First-principles data

[PBEsol] Cu in place of Si at the coincident-lattice interface between the Si-terminated (111) face of CoSi₂ and the N-terminated (0001̄) face of wurtzite AlN, one solute atom per 1.10 nm², matched at 9:13 surface cells, rotated by 13.9°, AlN strained by 0.7% and 0.7% (remark: the same calculation in r2SCAN missed its lab check; an idealized interface, with no sites tried inside the AlN; the conductor would break within itself first; includes a transfer of charge that parted faces wouldn't have): solute-induced change in the work of separation per solute atom in the Rice-Wang model, solute on the AlN side after fracture (negative = embrittling) = 0.62 eV
[r²SCAN] Hf at the coincidence interface of Cu(111) with N-terminated WC-type TaN(0001), one solute atom per 0.66 nm², matched at 4:3 surface cells, rotated by 30°, TaN strained by -0.6% and -0.6% (remark: this method missed its lab check; an idealized interface, with no sites tried inside the TaN; may depend strongly on the coverage; the two sides sheared, so it depends on the coverage; the fracture surfaces are metastable): Rice-Wang change in work of separation per solute atom, solute on the Cu fracture surface (negative if embrittling) = 2.96 eV, segregation-induced change in ideal work of fracture per unit area, solute ending up on the Cu fracture surface = 0.71 J m⁻²
[PBEsol] substitutional Cu on Mo sites at the (103)[010] symmetric tilt grain boundary of C11b-MoSi₂, one solute atom per 0.99 nm² (remark: not checked against measurements): change in ideal work of separation per segregant atom, Rice-Wang thermodynamic model, segregant at its most favourable site on either fracture surface (negative if embrittling) = -2.21 eV
[RPBE] atom of manganese replacing aluminum at the coincidence interface joining the (111) face of Al₃Sc to the (0001) face of titanium, one solute atom per 0.87 nm², matched at 1:4 surface cells, rotated by 0°, Ti strained by -1.6% and -1.6% (remark: the same calculation in r2SCAN missed its lab check; an idealized interface, with no sites tried inside the Ti; the conductor would break within itself first): solute-induced change in the work of separation per solute atom in the Rice-Wang model, solute on the Al₃Sc side after fracture (negative = embrittling) = 0.16 eV
[PBEsol] Hf at the Σ19 (116)[1-10] symmetric tilt grain boundary in bcc Mo, one solute atom per 0.61 nm² (remark: only its sign in r2SCAN was checked against measurements): change in ideal work of separation per segregant atom, Rice-Wang thermodynamic model, segregant at its most favourable site on either fracture surface (negative if embrittling) = 0.29 eV
[PBEsol] S at the coincidence interface of Ru(0001) with N-terminated wurtzite AlN(000-1), one solute atom per 0.76 nm², matched at 4:3 surface cells, rotated by 30°, AlN strained by 0.5% and 0.5% (remark: the same calculation in r2SCAN missed its lab check; an idealized interface, with no sites tried inside the AlN; includes a transfer of charge that parted faces wouldn't have): solute-induced change in the work of separation per solute atom in the Rice-Wang model, solute on the AlN side after fracture (negative = embrittling) = -2.03 eV
[r²SCAN] tetragonal MoSi₂(110) ∥ Ti(0001) coincidence interface with Sb on an Si site, one solute atom per 0.71 nm², matched at 4:9 surface cells, rotated by 0.1°, Ti strained by 2.8% and 2.5% (remark: this method missed its lab check; an idealized interface, with no sites tried inside the Ti; a lower structure may exist; a lower, rearranged form isn't counted; the conductor would break within itself first): solute-induced change in the work of separation per solute atom in the Rice-Wang model, solute on the MoSi₂ side after fracture (negative = embrittling) = -1.52 eV, ΔW_sep (solute on the MoSi₂ fracture surface) = -0.34 J m⁻²
[r²SCAN] atom of tungsten replacing nickel at the coincidence interface joining the (110) face of NiAl to the (0001) face of ruthenium, one solute atom per 0.93 nm², matched at 8:15 surface cells, rotated by 30°, Ru strained by -0.2% and -2.2% (remark: this method missed its lab check; an idealized interface, with no sites tried inside the Ru; the conductor would break within itself first): Rice-Wang change in work of separation per solute atom, solute on the Ru fracture surface (negative if embrittling) = 1.16 eV, segregation-induced change in ideal work of fracture per unit area, solute ending up on the Ru fracture surface = 0.20 J m⁻²
[RPBE] Mn on the Si site at the Σ11 (113)[11̄0] symmetric tilt grain boundary in fluorite NiSi₂, one solute atom per 0.72 nm² (remark: not checked against measurements; the cut leaves faces that lie above the crystal's plain ones): change in ideal work of separation per segregant atom, Rice-Wang thermodynamic model, segregant at its most favourable site on either fracture surface (negative if embrittling) = 0.83 eV
[RPBE] hcp Ru (202̄1)[12̄10] symmetric tilt grain boundary containing S, one solute atom per 0.72 nm² (remark: only its sign in r2SCAN was checked against measurements): Rice-Wang embrittlement energy per solute atom, signed negative for embrittlers and positive for cohesion enhancers, solute not redistributed after cleavage = -2.47 eV
[RPBE] Ge at the Mo(110)/TiN(111) coincidence interface with Ti-terminated TiN, one solute atom per 0.98 nm², matched at 14:13 surface cells, rotated by 0.8°, TiN strained by 0.2% and -2.7% (remark: the same calculation in r2SCAN missed its lab check; an idealized interface, with no sites tried inside the TiN): Rice-Wang change in work of separation per solute atom, solute on the Mo fracture surface (negative if embrittling) = -0.98 eV
[PBEsol] Ti at the Rh Σ3 (112)[11̄0] symmetric tilt GB (fcc), one solute atom per 0.71 nm² (remark: only its sign in r2SCAN was checked against measurements): change in ideal work of separation per segregant atom, Rice-Wang thermodynamic model, segregant at its most favourable site on either fracture surface (negative if embrittling) = -0.20 eV
[RPBE] copper impurity at the CSL Σ9 (114)[11̄0] symmetric tilt boundary in fcc iridium, one solute atom per 1.25 nm² (remark: only its sign in r2SCAN was checked against measurements; the parted cell's thin grains changed as it relaxed): change in ideal work of separation per segregant atom, Rice-Wang thermodynamic model, segregant at its most favourable site on either fracture surface (negative if embrittling) = -0.47 eV
[PBEsol] Ir-doped Cu(111)/bcc Ta(110) coincidence interface, one solute atom per 0.78 nm², matched at 14:10 surface cells, rotated by 10.2°, Ta strained by 3.1% and -2.7% (remark: the same calculation in r2SCAN missed its lab check; an idealized interface, with no sites tried inside the Ta; the conductor would break within itself first): Rice-Wang change in work of separation per solute atom, solute on the Ta fracture surface (negative if embrittling) = 0.19 eV
[PBEsol] Co substituting for Cu at the coincidence interface of Al-terminated θ-CuAl2(001) with Ti(0001), one solute atom per 1.08 nm², matched at 3:15 surface cells, rotated by 15°, Ti strained by 0.1% and -3.6% (remark: the same calculation in r2SCAN missed its lab check; an idealized interface, with no sites tried inside the Ti; the partner has distorted; the interface was relaxed in a higher electronic state; the conductor would break within itself first; the fracture surfaces are metastable): Rice-Wang change in work of separation per solute atom, solute on the Ti fracture surface (negative if embrittling) = 2.08 eV
[PBEsol] P substituting for Si at the coincidence interface of tetragonal MoSi₂(110) with Ta-terminated WC-type TaN(0001), one solute atom per 0.71 nm², matched at 4:9 surface cells, rotated by 0.1°, TaN strained by 2.8% and 2.5% (remark: the same calculation in r2SCAN missed its lab check; an idealized interface, with no sites tried inside the TaN; the conductor would break within itself first): solute-induced change in the work of separation per solute atom in the Rice-Wang model, solute on the MoSi₂ side after fracture (negative = embrittling) = 0.07 eV
[RPBE] B substituting for Si at the coincidence interface of C54 TiSi2(001) with bcc Ta(110), one solute atom per 1.18 nm², matched at 6:15 surface cells, rotated by 10.7°, Ta strained by 1.6% and 0.2%, with a the shortest axis and c the longest (remark: the same calculation in r2SCAN missed its lab check; an idealized interface, with no sites tried inside the Ta; may depend strongly on the coverage; the conductor would break within itself first): Rice-Wang change in work of separation per solute atom, solute on the Ta fracture surface (negative if embrittling) = 0.14 eV
[RPBE] tetragonal WSi₂(110) ∥ 3C-SiC(111) (Si-terminated) coincidence interface with P on an Si site, one solute atom per 0.71 nm², matched at 4:9 surface cells, rotated by 0.2°, SiC strained by -1.7% and -2.5% (remark: the same calculation in r2SCAN missed its lab check; an idealized interface, with no sites tried inside the SiC; includes a transfer of charge that parted faces wouldn't have): solute-induced change in the work of separation per solute atom in the Rice-Wang model, solute on the SiC side after fracture (negative = embrittling) = -0.71 eV
[PBEsol] O substituting for N at the Σ3 (112)[1-10] symmetric tilt grain boundary in rock-salt TiN, one solute atom per 0.88 nm² (remark: not checked against measurements): change in ideal work of separation per segregant atom, Rice-Wang thermodynamic model, segregant at its most favourable site on either fracture surface (negative if embrittling) = -0.94 eV
[PBEsol] Cu impurity at a coherent Rh(111)–Ru(0001) interface, one solute atom per 0.75 nm², matched at 1:1 surface cells, rotated by 0°, Ru strained by -0.6% and -0.6% (remark: the same calculation in r2SCAN missed its lab check; an idealized interface, with no sites tried inside the Ru; the conductor would break within itself first): Rice-Wang change in work of separation per solute atom, solute on the Rh fracture surface (negative if embrittling) = -0.34 eV
[r²SCAN] Zn at the Ir/TiN coincidence phase boundary with (111) planes facing each other and Ti-terminated TiN, one solute atom per 1.02 nm², matched at 16:13 surface cells, rotated by 13.9°, TiN strained by 0.8% and 0.8% (remark: this method missed its lab check; an idealized interface, with no sites tried inside the TiN; the conductor would break within itself first): solute-induced change in the work of separation per solute atom in the Rice-Wang model, solute on the TiN side after fracture (negative = embrittling) = 0.19 eV, ΔW_sep (solute on the TiN fracture surface) = 0.03 J m⁻²
[r²SCAN] Ta substituting for Al at the Σ3 (112)[11̄0] symmetric tilt grain boundary in RhAl with the CsCl structure, one solute atom per 0.87 nm² (remark: not checked against measurements): Rice-Wang embrittlement energy per solute atom, signed negative for embrittlers and positive for cohesion enhancers, solute not redistributed after cleavage = 0.60 eV, ΔW_sep (solute at its as-cleaved surface site) = 0.11 J m⁻², free-surface segregation energy ΔE_seg^FS in RhAl, relative to the solute on a substitutional bulk site, with the solute where cleavage leaves it (negative = segregation favored) = -0.09 eV
[PBEsol] Al substituting for Ni at the coincidence interface of Si-terminated NiSi₂(111) with N-terminated TiN(111), one solute atom per 0.88 nm², matched at 7:12 surface cells, rotated by 10.9°, TiN strained by -2.8% and -2.8% (remark: the same calculation in r2SCAN missed its lab check; an idealized interface, with no sites tried inside the TiN; the conductor would break within itself first; the fracture surfaces are metastable): solute-induced change in the work of separation per solute atom in the Rice-Wang model, solute on the NiSi₂ side after fracture (negative = embrittling) = -1.06 eV
[PBEsol] interfacial In at coincident Mo(110)/3C-SiC(111) (Si-terminated), one solute atom per 0.84 nm², matched at 6:5 surface cells, rotated by 19.5°, SiC strained by 2.3% and 0.2% (remark: the same calculation in r2SCAN missed its lab check; an idealized interface, with no sites tried inside the SiC; includes a transfer of charge that parted faces wouldn't have): solute-induced change in the work of separation per solute atom in the Rice-Wang model, solute on the SiC side after fracture (negative = embrittling) = -2.45 eV